DFT results

According to r²SCAN, In at the Σ17 (530)[001] symmetric tilt grain boundary in bcc Mo (most stable site, one solute atom per 0.87 nm²) has a minimum In-Mo distance from the solute of 2.78 Å, a Bader charge of the indium solute of -0.04 e and an atomic volume of the In solute (Voronoi) of 18.7 Å3.